Simulation summary

According to GGA-PBE, ZrTaC2 [Pmm2] (+0.5% biaxial strain in the (010) plane) has a volume of 12.7 Å3/atom.